DFT results

* Bi₂GaSbTe₆ (#6): HSE06 (remark: doubtful) computed smallest direct gap 0.804 eV